Simulation summary

* Ru(0001)/w-AlN(0001)/Ru(0001) junction in short circuit, 8 cation planes thick, hcp Ru strained to fit the film, abrupt single-domain model: r²SCAN+rVV10 (remark: not checked against measurements) out-of-plane zero-field polarization of the structure in the film's middle (counted from the layered hexagonal structure) 135.6 μC/cm², out-of-plane strain in the film's middle (relative to the bulk at the same in-plane lattice) 0.0 %, mean out-of-plane polar cation-anion offset in the bulk 0.59 Å
* Zr(0001)/w-AlN(0001)/Zr(0001) junction in short circuit, 8 cation planes thick, hcp Zr strained to fit the film, single domain: r²SCAN+rVV10 (remark: not checked against measurements; an electrode reconstructed; an interface reacted) out-of-plane zero-field polarization of the structure in the film's middle (counted from the layered hexagonal structure) 136.4 μC/cm², electric displacement field in the film's middle 137.7 μC/cm², out-of-plane strain in the film's middle (relative to the bulk at the same in-plane lattice) 0.1 %
* thin-film AlN(0001) capacitor (wurtzite phase, NiO₂-terminated LaNiO₃(001) electrodes, short-circuited), 8 cation planes thick, cubic perovskite LaNiO3 strained to fit the film, single domain: r²SCAN+rVV10 (remark: not checked against measurements; an electrode reconstructed; an interface reacted) out-of-plane zero-field polarization of the structure in the film's middle (counted from the layered hexagonal structure) 135.4 μC/cm², out-of-plane strain in the film's middle (relative to the bulk at the same in-plane lattice) 0.0 %
* FE Hf₀.₅Zr₀.₅O₂(001) (Pca2_1) between Si-terminated CoSi₂(001) plates with no voltage across them, 4 cation layers thick, ordered alloy, fluorite-type CoSi₂ strained to match the film, abrupt interfaces, single domain, polarization referenced to cubic fluorite: r²SCAN+rVV10 (remark: not checked against measurements; the electrode is strained by up to 5.1%; rough, as the film has no bulk-like middle) out-of-plane zero-field polarization of the structure in the film's middle (counted from cubic fluorite) 54.0 μC/cm², out-of-plane strain in the film's middle (relative to the bulk at the same in-plane lattice) -0.1 %
* shorted BaTiO₃-based FeCAP (P4mm phase, (001) orientation) with Cr(001) electrodes, 16 cation planes thick, ending in TiO2 below and BaO above, bcc Cr strained to fit the film, single domain, polarized away from the top interface, reached by spontaneous reversal from the opposite polarity: r²SCAN+rVV10 (remark: not checked against measurements; carriers spilled into the film in r2SCAN+rVV10, so barriers and fields reflect a pinned band edge, not the interface) out-of-plane zero-field polarization of the structure in the film's middle 36.4 μC/cm², electric displacement field in the film's middle 37.2 μC/cm²
* shorted metal-ferroelectric-metal structure of Pca2_1 Hf₀.₅Zr₀.₅O₂(001) with Ti-terminated TiN(111) as top and bottom electrodes, abrupt-interface monodomain model, ordered alloy 8 cation planes thick, TiN (rock salt) epitaxially strained to the film, P vs. cubic fluorite, added O coverage of 1/2 per outermost cation at the upper interface, P toward the lower interface: r²SCAN+rVV10 (remark: not checked against measurements; the film became distorted at an interface) out-of-plane zero-field polarization of the structure in the film's middle (counted from cubic fluorite) 51.5 μC/cm², electric displacement field in the film's middle 51.2 μC/cm², out-of-plane strain in the film's middle (relative to the bulk at the same in-plane lattice) 0.1 %, mean out-of-plane polar cation-anion offset in the bulk 0.29 Å
* a shorted capacitor of tetragonal (P4mm) KNbO3 (001) between SrO-ended SrVO3(001) electrodes, 17 cation planes thick, ending in NbO2, cubic perovskite SrVO3 strained to fit the film, abrupt single-domain model: r²SCAN+rVV10 (remark: not checked against measurements; carriers spilled into the film in r2SCAN+rVV10, so barriers and fields reflect a pinned band edge, not the interface) out-of-plane zero-field polarization of the structure in the film's middle 25.9 μC/cm²
* a shorted capacitor of wurtzite Ga0.67Sc0.33N (0001) between N-ended NbN(111) electrodes, 8 cation planes thick, ordered alloy with zigzag chains of the rarer cation, rock-salt NbN strained to fit the film, abrupt single-domain model: r²SCAN+rVV10 (remark: not checked against measurements; the electrode is strained by up to 6.2%; an electrode reconstructed) out-of-plane zero-field polarization of the structure in the film's middle (counted from the layered hexagonal structure) 113.9 μC/cm², electric displacement field in the film's middle 112.2 μC/cm², out-of-plane strain in the film's middle (relative to the bulk at the same in-plane lattice) 0.2 %
* (111)-oriented polar orthorhombic Hf₀.₅Zr₀.₅O₂ (space group Pca2_1) between short-circuited (0001)-oriented ruthenium electrodes, 6 cation planes thick, ordered alloy, hcp Ru strained to fit the film, abrupt single-domain model, polarization counted from cubic fluorite, with 1/4 O removed for each outermost cation at its top interface, polarized away from the top interface: r²SCAN+rVV10 (remark: not checked against measurements) out-of-plane zero-field polarization of the structure in the film's middle (counted from cubic fluorite) 35.4 μC/cm², electric displacement field in the film's middle 36.6 μC/cm², out-of-plane strain in the film's middle (relative to the bulk at the same in-plane lattice) -0.1 %, mean out-of-plane polar cation-anion offset in the bulk 0.17 Å
* short-circuited metal-insulator-metal stack (metal: Ta(110), insulator: wurtzite Al₀.₆₇Sc₀.₃₃N(0001)), 8 cation planes thick, ordered alloy with zigzag chains of the rarer cation, bcc Ta strained to fit the film, single domain: r²SCAN+rVV10 (remark: not checked against measurements; the electrode is strained by up to 5.2%; an interface reacted) out-of-plane zero-field polarization of the structure in the film's middle (counted from the layered hexagonal structure) 107.4 μC/cm², electric displacement field in the film's middle 107.7 μC/cm², out-of-plane strain in the film's middle (relative to the bulk at the same in-plane lattice) 0.2 %
* (001)-oriented polar orthorhombic ZrO₂ (space group Pca2_1) between short-circuited (110)-oriented molybdenum electrodes, single-domain ferroelectric 6 cation planes thick, misfit taken up by straining bcc Mo, abrupt interfaces, taking P = 0 for cubic fluorite: r²SCAN+rVV10 (remark: not checked against measurements; the film is so thin that its interfaces distort its middle) out-of-plane zero-field polarization of the structure in the film's middle (counted from cubic fluorite) 52.6 μC/cm², electric displacement field in the film's middle 52.2 μC/cm², out-of-plane strain in the film's middle (relative to the bulk at the same in-plane lattice) -0.2 %
* shorted BaTiO₃-based FeCAP (P4mm phase, (001) orientation) with V(001) electrodes, 17-cation-layer film, TiO₂ termination, bcc-V strained to the film lattice, abrupt monodomain model: r²SCAN+rVV10 (remark: not checked against measurements; the electrode is strained by up to 5.9%; carriers spilled into the film in r2SCAN+rVV10, so barriers and fields reflect a pinned band edge, not the interface) out-of-plane zero-field polarization of the structure in the film's middle 31.4 μC/cm², electric displacement field in the film's middle 31.1 μC/cm²
* shorted PbTiO₃-based FeCAP (P4mm phase, (001) orientation) with Pt(001) electrodes, 9 cation planes thick, ending in TiO2, fcc Pt strained to fit the film, abrupt single-domain model: r²SCAN+rVV10 (remark: not checked against measurements; the film is so thin that its interfaces distort its middle; a band edge is near the Fermi level in r2SCAN+rVV10, so carriers may spill into the film) out-of-plane zero-field polarization of the structure in the film's middle 73.8 μC/cm², electric displacement field in the film's middle 71.6 μC/cm²
* (001)-oriented polar orthorhombic Hf₀.₅Zr₀.₅O₂ (space group Pca2_1) between short-circuited (110)-oriented molybdenum electrodes, 8 cation layers, chemically ordered alloy, -1% biaxial epitaxial strain, body-centered cubic Mo strained into lattice match with the film, sharp-interface monodomain model, P relative to Fm-3m fluorite: r²SCAN+rVV10 (remark: not checked against measurements) out-of-plane zero-field polarization of the structure in the film's middle (counted from cubic fluorite) 58.8 μC/cm², electric displacement field in the film's middle 58.8 μC/cm², out-of-plane strain in the film's middle (relative to the bulk at the same in-plane lattice) -0.1 %, mean out-of-plane polar cation-anion offset in the bulk 0.30 Å
* SrVO₃(001)/Pca2_1-HfO₂(001)/SrVO₃(001) heterostructure in short circuit with VO₂ electrode termination at both interfaces, 8 cation planes thick, cubic perovskite SrVO3 strained to fit the film, abrupt single-domain model, polarization counted from cubic fluorite: r²SCAN+rVV10 (remark: not checked against measurements; the electrode is strained by up to 7.2%; an electrode reconstructed) out-of-plane zero-field polarization of the structure in the film's middle (counted from cubic fluorite) 61.7 μC/cm², out-of-plane strain in the film's middle (relative to the bulk at the same in-plane lattice) -0.3 %
* short-circuited metal-insulator-metal stack (metal: Pt(111), insulator: wurtzite Al₀.₆₇Sc₀.₃₃N(0001)), 8 cation planes thick, ordered alloy with zigzag chains of the rarer cation, fcc Pt strained to fit the film, single domain, with 1 N added for each outermost cation at its top interface, polarized toward the top interface: r²SCAN+rVV10 (remark: not checked against measurements) out-of-plane zero-field polarization of the structure in the film's middle (counted from the layered hexagonal structure) 105.3 μC/cm², electric displacement field in the film's middle 105.2 μC/cm², out-of-plane strain in the film's middle (relative to the bulk at the same in-plane lattice) -0.1 %, mean out-of-plane polar cation-anion offset in the bulk 0.50 Å
* wurtzite AlN(0001) thin film sandwiched between VN(110) electrodes under short-circuit conditions, 8 cation layers thick, rock-salt VN strained to match the film, abrupt interfaces, single domain: r²SCAN+rVV10 (remark: not checked against measurements; the electrode is strained by up to 7.3%; an electrode reconstructed) out-of-plane zero-field polarization of the structure in the film's middle (counted from the layered hexagonal structure) 133.8 μC/cm², electric displacement field in the film's middle 132.6 μC/cm², out-of-plane strain in the film's middle (relative to the bulk at the same in-plane lattice) -0.1 %
* a shorted capacitor of tetragonal (P4mm) PbTiO3 (001) between Ru-ended RuAl(001) electrodes, 17 cation planes thick, ending in PbO, CsCl-type RuAl strained to fit the film, abrupt single-domain model: r²SCAN+rVV10 (remark: not checked against measurements; the electrode is strained by up to 8.0%) out-of-plane zero-field polarization of the structure in the film's middle 95.3 μC/cm², electric displacement field in the film's middle 95.6 μC/cm², out-of-plane strain in the film's middle (relative to the bulk at the same in-plane lattice) 0.6 %
* shorted SrRuO₃(001)/BaTiO₃(001)/SrRuO₃(001) MFM stack (tetragonal P4mm ferroelectric, RuO₂ electrode termination), 17 cation planes thick, ending in BaO, cubic perovskite SrRuO3 strained to fit the film, abrupt single-domain model, with Ca in place of all the outermost cations at its top interface, polarized away from the top interface: r²SCAN+rVV10 (remark: not checked against measurements; a band edge is near the Fermi level in r2SCAN+rVV10, so carriers may spill into the film) out-of-plane zero-field polarization of the structure in the film's middle 22.2 μC/cm²
* short-circuited metal-insulator-metal stack (metal: W(110), insulator: wurtzite AlN(0001)), 6 cation monolayers, single-domain state, abrupt contacts to body-centred cubic W strained onto the film: r²SCAN+rVV10 (remark: not checked against measurements; the film is so thin that its interfaces distort its middle) out-of-plane zero-field polarization of the structure in the film's middle (counted from the layered hexagonal structure) 138.1 μC/cm², electric displacement field in the film's middle 141.1 μC/cm², out-of-plane strain in the film's middle (relative to the bulk at the same in-plane lattice) 0.3 %
* metal–ferroelectric–metal stack (P4mm BaTiO₃ (001) film, NiAl (001) electrodes with Ni termination, short-circuited), t_FE = 17 cation layers, BaO-terminated, NiAl (CsCl type) strained to the FE lattice, sharp interfaces, single domain: r²SCAN+rVV10 (remark: not checked against measurements) out-of-plane zero-field polarization of the structure in the film's middle 31.9 μC/cm², electric displacement field in the film's middle 31.6 μC/cm², out-of-plane strain in the film's middle (relative to the bulk at the same in-plane lattice) -0.2 %, mean out-of-plane polar cation-anion offset in the bulk 0.14 Å
* shorted SrRuO₃(001)/PbTiO₃(001)/SrRuO₃(001) MFM stack (tetragonal P4mm ferroelectric, RuO₂ electrode termination), single-domain PbO-terminated slab at -3% biaxial misfit strain, 17 cation layers thick, cubic perovskite SrRuO₃ constrained to the slab's in-plane lattice, abrupt contacts: r²SCAN+rVV10 (remark: not checked against measurements; carriers spilled into the film in r2SCAN+rVV10, so barriers and fields reflect a pinned band edge, not the interface) out-of-plane zero-field polarization of the structure in the film's middle 105.7 μC/cm²
* short-circuited metal-insulator-metal stack (metal: Al(111), insulator: wurtzite Al₀.₆₇Sc₀.₃₃N(0001)), monodomain ferroelectric 6 cation layers thick, fcc Al strained to be commensurate with it, less abundant cation ordered into zigzag chains, sharp interfaces: r²SCAN+rVV10 (remark: not checked against measurements; the film is so thin that its interfaces distort its middle; an electrode reconstructed) out-of-plane zero-field polarization of the structure in the film's middle (counted from the layered hexagonal structure) 107.6 μC/cm², electric displacement field in the film's middle 108.5 μC/cm², out-of-plane strain in the film's middle (relative to the bulk at the same in-plane lattice) 0.2 %
* Pca2_1 ZrO₂(111) ferroelectric capacitor with Al(111) electrodes under short-circuit boundary conditions, monodomain ferroelectric 6 cation layers thick, fcc Al strained to be commensurate with it, sharp interfaces, zero of polarization at cubic fluorite: r²SCAN+rVV10 (remark: not checked against measurements) out-of-plane zero-field polarization of the structure in the film's middle (counted from cubic fluorite) 33.8 μC/cm², electric displacement field in the film's middle 34.2 μC/cm², out-of-plane strain in the film's middle (relative to the bulk at the same in-plane lattice) -0.1 %, mean out-of-plane polar cation-anion offset in the bulk 0.17 Å